Simulation summary

CaScSb (P4/nmm) by r²SCAN+rVV10 → net spin moment 0.00 μB per atom
Sr2Co2GaC (#71) by DFT (r2SCAN) → net spin moment 0.00 μB per atom
MnW2Se2S4 (#7) by r²SCAN+rVV10 → net spin moment 0.00 μB per atom
La8S (#189) by DFT (r2SCAN) → net spin moment 0.00 μB per atom
UNi2SiC (Cmcm) by DFT (r2SCAN) → net spin moment 0.00 μB per atom
CsNaMnS3 (#63) by r²SCAN+rVV10 → net spin moment 0.50 μB per atom
Gd5Si3 (#193) by DFT (r2SCAN) → net spin moment 4.75 μB per atom
CeAgH2Br8 (P-1) by r²SCAN+rVV10 → net spin moment 0.00 μB per atom
RbCuAuBr6 (P1) by r²SCAN+U+rVV10 → net spin moment 0.11 μB per atom
Ti3Pt4In (#51) by DFT (r2SCAN) → net spin moment 0.00 μB per atom
TiCoRh4Zn2 (#123) by DFT (r2SCAN) → net spin moment 0.00 μB per atom
Bi5Fe2O12 (#12) by r²SCAN+U → net spin moment 0.00 μB per atom
Na3CeU2Se6 (#12) by r²SCAN+rVV10 → net spin moment 0.58 μB per atom
Tl3Fe2Cl8 (#2) by r²SCAN+U+rVV10 → net spin moment 0.69 μB per atom
PuTcB2 (Pnma) by DFT (r2SCAN) → net spin moment 0.00 μB per atom
Ti4V3Mn5 (#38) by DFT (r2SCAN) → net spin moment 0.34 μB per atom
Tl3PaPu3S8 (#166) by r²SCAN+rVV10 → net spin moment 0.00 μB per atom
MnGa2Al6 (#189) by DFT (r2SCAN) → net spin moment 0.30 μB per atom
Gd3Ni6Ga2 (#229) by DFT (r2SCAN) → net spin moment 2.03 μB per atom
MnGeO (#44) by DFT (r2SCAN) → net spin moment 0.00 μB per atom
YbYAl6(BO3)8 (R32) by DFT (r2SCAN) → net spin moment 0.03 μB per atom
GeTa3(PO4)6 (#146) by DFT (r2SCAN) → net spin moment 0.03 μB per atom
CuSeO4 (#15) by DFT (r2SCAN) → net spin moment 0.17 μB per atom
Mn24Fe5 (#42) by DFT (r2SCAN) → net spin moment 0.00 μB per atom
CrMn2Si6 (#21) by DFT (r2SCAN) → net spin moment 0.00 μB per atom
SrFe2Si2 (#139) by DFT (r2SCAN) → net spin moment 0.00 μB per atom
Ti5Mo (P4/mmm) by DFT (r2SCAN) → net spin moment 0.00 μB per atom
Yb2Pt(BO3)2 (#2) by DFT (r2SCAN) → net spin moment 0.18 μB per atom
Sr3TaO6 (#14) by DFT (r2SCAN) → net spin moment 0.10 μB per atom
Mn12O7F17 (#1) by r²SCAN+U → net spin moment 0.00 μB per atom
Sc2TaCo2 (#71) by DFT (r2SCAN) → net spin moment 0.00 μB per atom
Ba3InSi (C2/m) by DFT (r2SCAN) → net spin moment 0.03 μB per atom